With optB88-vdW, we obtain for a (101) film of MgTi2Ir2 (about 11 Å thick (on the ordered crystal's own axes), with Rh for the outermost Ir) a work function of 3.85 eV. With GGA-PBEsol, we obtain for La4CaN4 in No. 87 a density of states within about 0.2 eV of the Fermi level of 0.574 states/eV per atom, a shear modulus (Hill average) of 48.63 GPa, a Young's modulus (Hill average) of 120.4 GPa, an elastic constant C11 of 123.2 GPa, an elastic constant C12 of 44.55 GPa and an elastic constant C13 of 47.30 GPa. With N12, we obtain for neutral V_Al in Al2Au4Mn in No. 139 (28-atom cell) a density of states within about 0.4 eV of the Fermi level of 0.507 states/eV per atom, a spin polarisation near the Fermi level of 2.34 % and a largest spin moment on one atom of 3.368 μB. With r2SCAN+rVV10, we obtain for Sb_S (site 1 of 3) in beta-indium sulfide (1 in 24) a substitution energy of 3.02 eV. With r2SCAN+rVV10, we obtain for the (11-20) facet of BiNiTe in No. 156 (8.0 Å film) (remark: doubtful) a density of states within about 0.2 eV of the Fermi level of 0.377 states/eV per atom. With r²SCAN, we obtain for Pd_Co in CsCl-type cobalt monosilicide (1 in 16) a substitution energy of 1.44 eV. Calculations on Pt3Pd2Zn4 in P-3m1 with HSE yield a density of states within about 0.2 eV of the Fermi level of 0.214 states/eV per atom. With r2SCAN+rVV10, we obtain for As_Te (next to 4 Cd) in Cd3PbSe2Te2 in No. 8 (1 in 8) a calculated widest gap near the Fermi level of 1.143 eV and a calculated gap between filled and empty levels of 0.000 eV. Calculations on the (11-20) facet of ordered K0.8Na0.2At in No. 166 (10.0 Å film) with mBEEF yield an ionization energy of 5.65 eV. Calculations on neutral N_i in Zn8CuHf3 in No. 8 (36-atom cell) with SOGGA yield a density of states within about 0.4 eV of the Fermi level of 0.520 states/eV per atom. Calculations on RuTlF6 in R-3 with r2SCAN+rVV10 yield a calculated widest gap near the Fermi level of 1.465 eV and a calculated gap between filled and empty levels of 1.465 eV. Calculations on the (110) facet of Al3Fe2Ru in No. 123 (6.2 Å film) with GGA-PBEsol yield a mean distance to the nearest neighbour of 2.474 Å, a distance between the film's outermost nuclei of 4.355 Å and a shortest distance between two atoms of 2.405 Å. Calculations on ordered Mg0.25Cd0.5Hg0.25Se in No. 121 with GGA-PBEsol yield a lattice constant a of 6.045 Å, a lattice constant c of 12.15 Å, a density of 5.725 g/cm³, a mean distance to the nearest neighbour of 2.597 Å and a mean distance from Cd to its 4 nearest neighbours of 2.628 Å. Calculations on Cd_Zn in Zn4PdHf in No. 191 (1 in 24) with r2SCAN+D3(BJ)+SOC (remark: doubtful: it includes the strain energy of another functional's geometry) yield a substitution energy of 0.63 eV. With rVV10, we obtain for the (110) facet of In2TaTi3 in No. 123 (9.3 Å film) (remark: doubtful: it includes the strain energy of another functional's geometry) a surface energy of 1.78 J/m2. Calculations on PbSnAgYS4 in No. 10 with GGA-PBEsol yield a mean electron effective mass of 0.31 m_e.